Calculated properties

LAK on r2SCAN geometries predicts that an In atom (neighbours O at 2.06, 2.08, 2.16, 2.28 and 2.38 Å; H at 2.35 Å; nearest metal Zn at 3.18 Å; 2.35 Å from the defect) at interstitial H (charge 0; as H on metal; nearest metals Zn at 1.7 Å, Zn at 1.8 Å, In at 2.4 Å, Zn at 2.5 Å and In at 3.2 Å) in InGaZnO4 with an amorphous structure (remark: a learned potential made the glass; this form is never the stable one in HSE06) has a s-projected atomic spin population (PAW sphere) of -0.005 electrons, a p spin population ρp inside the atom's PAW sphere of -0.007 electrons and a nd↑ − nd↓ in the atom's PAW sphere of -0.001 electrons.